Compound; Space group; Functional; Remark; Result
ordered Ta₀.₂₅Nb₀.₇₅Mo; Pmm2, #25; DFT-PBEsol; -; atomic volume 16.7 Å^3/atom
Zr2LiAu; P4/mmm; PET-MAD-S 1.6 (machine-learned potential); doubtful: it relaxed to a cell whose proportions differ from the given one's by over 8%; lowest optical phonon frequency at Γ (imaginary shown as negative) 69.47 cm-1